At the DFT-PBEsol level, Ba2AsP7 (P1, #1) (remark: doubtful) shows an ε(0) of 16.2.

At the DFT-r2SCAN level, HfZrGe2O8 (I-4m2, #119) (+3% biaxial strain in the (100) plane) shows an ε(0) of 17.8.

According to DFT-PBEsol, Rb5AuO2Te (P4/mmm) has an ε(0) of 8.3.

According to DFT-r2SCAN, MgPb2Br5Cl (Cm, #8) has an ε(0) of 13.5.

When unstrained TiO2 (brookite, Pbca) is measured, the static permittivity is 80 (natural mineral sample). According to DFT-PBEsol, brookite (TiO2) (+1.6% uniaxial strain along [001]) has an ε(0) of 65.7.

According to DFT-r2SCAN, LiCd2GaTe4 (I-42m, #121) (at 6 GPa) has an ε(0) of 9.4.

At the r2SCAN+D4 level, Na3SeO4H (P-43m) shows an ε(0) of 6.4.

According to DFT-r2SCAN, Cs2SiP2 (Ibam, #72) (on the lattice of Cs2GeP2) has an ε(0) of 9.9.